First-principles data

Calculations on the (1 1 0) surface plane of full-Heusler YPd2Bi with r²SCAN+rVV10 yield a surface energy σ of 1.13 J/m^2.
Calculations on the (11-20) surface plane of rhodium monoboride [P-6m2] with r²SCAN+rVV10 yield a surface energy σ of 2.44 J/m^2.
With r²SCAN+rVV10, we obtain for the (1 0 0) surface plane of Sr2O(O2) [P4/mmm] (remark: perhaps lowered by a distortion) a surface energy σ of 0.96 J/m^2.
Calculations on the (10-17) surface of Tl2O [R-3m] with r²SCAN+rVV10 yield a surface energy σ of 0.31 J/m^2.
Calculations on the (1 0 0) surface plane of baddeleyite-type niobium oxynitride [P21/c] with DFT (r2SCAN) yield a surface energy σ of 1.31 J/m^2.
Calculations on the (010) surface of BaSi [Cmcm] with r²SCAN+rVV10 yield a surface energy σ of 0.40 J/m^2.
With DFT-PBE, we obtain for the (0 2 1) surface plane of Li2BaLaGe3 [Cmcm] (remark: perhaps lowered by a distortion) a surface energy σ of 0.72 J/m^2.
Calculations on the (10-14) surface plane of TlHg2TaO6 [R-3] with r²SCAN+rVV10 yield a surface energy σ of 1.01 J/m^2.
With DFT (r2SCAN), we obtain for the (310) surface of LaMo3B3 [Pm-3n] (remark: perhaps lowered by a distortion) a surface energy σ of 1.62 J/m^2.
Calculations on the (1 1 0) surface plane of RbPd2P2 [I4/mmm] with DFT (r2SCAN) yield a surface energy σ of 0.47 J/m^2.
Calculations on the (0 0 1) surface plane of Ba2PdAu [P21/m] with DFT (r2SCAN) yield a surface energy σ of 0.33 J/m^2.
With DFT (r2SCAN), we obtain for the (0 0 1) surface plane of Pt5ZnP [P4/mmm] (terminated at a different atomic plane) a surface energy σ of 1.57 J/m^2.